First-principles data

HgLi$_2$SiSe$_2$Te$_2$ in No. 42, +2.4% shear, axes [010] and [100]; r2SCAN; minimum optical phonon frequency ω$_{min}$ at the Γ point (imaginary modes negative): 20.86 cm⁻¹
SiH3I in Pmn21, at 3 GPa; r²SCAN+D3(BJ); minimum optical phonon frequency ω$_{min}$ at the Γ point (imaginary modes negative): 55.68 cm⁻¹